We ran TASK on an O vacancy near the interface of amorphous Al2O3 on amorphous InGaZn4O7 (2.2 Å into the amorphous InGaZn4O7 from interface 1, at a site bonded to 4 Zn) (remark: one site in one model; a metastable level in HSE06; a lower structure may be missing; the same calculation in HSE06 missed its lab check) and found that its transition level above valence band of amorphous InGaZn4O7 (+2/+1) is 1.20 eV.
We ran TASK on missing O atom near the interface of amorphous HfO2 with amorphous InGaZn4O7 (5.5 Å from interface 1 in a-InGaZn4O7, coordinated by 1 In and 3 Zn) (remark: one site in one model; a metastable level in HSE06; the glass itself may hold the carrier; a nearby site is lower; a lower state of another sort isn't counted; not converged with the cell's size; a lower structure may be missing; the same calculation in HSE06 missed its lab check) and found that its transition level above valence band of amorphous InGaZn4O7 (+2/+1) is 2.00 eV.